Calculated properties

freestanding ZrO₂ membrane with (1̄11) faces and 5 cation layers, derived from the monoclinic P21/c polymorph, NH₃ uptake: 1 per 44 Å² per face
functional: one-shot HSE06 on r2SCAN+rVV10 orbitals and geometries
remark: not checked against measurements; sensitive to the arrangement of H; the k-mesh can miss a band edge
EA (bulk band edge, mean of both faces): 1.10 eV

unsupported (111) nanosheet comprising 5 cationic layers of orthorhombic Pca21-HfO₂, P ∥ c, 2 H₂O(ads) per face and 1 H⁺ transferred (+ face → − face) per 45 Å² cell
functional: r2SCAN+rVV10
remark: not checked against measurements; sensitive to the arrangement of H; the k-mesh can miss a band edge
electron affinity E_vac − EC (bulk EC, surface with positive bound polarization charge): 1.20 eV
electron affinity χ of the negatively poled surface, referenced to the bulk conduction band minimum: 1.53 eV

t-Hf₀.₅Zr₀.₅O₂ (110) slab in vacuum (P42/nmc, 6 cation layers), indices in the a, b, c = 3.6, 3.6, 5.2 Å setting, Hf/Zr alternating plane by plane, after adsorption of 4 H₂O per side per 26 Å² cell
functional: HSE06 on r2SCAN+rVV10 geometries
remark: not checked against measurements; some molecules are loosely bound and turn easily; sensitive to the arrangement of H; the k-mesh can miss a band edge
EA (bulk band edge, mean of both faces): 1.50 eV